Formula & System & Method & Remark & Mean cation Bader charge q$_{Bader}$ in cation plane 7 [e] & Mean cation Bader charge q$_{Bader}$ in cation plane 8 [e] \\
\hline
a shorted capacitor of polar (Pca21) Hf0.5Zr0.5O2 (001) between RuAl(110) electrodes & 8 cation planes thick, ordered alloy, CsCl-type RuAl strained to fit the film, abrupt single-domain model, polarization counted from cubic fluorite, with 1/2 N added for each outermost cation at its top interface, polarized toward the top interface, planes counted from the interface that the polarization points away from & r2SCAN+rVV10 & not checked against measurements & 2.66 & 2.46 \\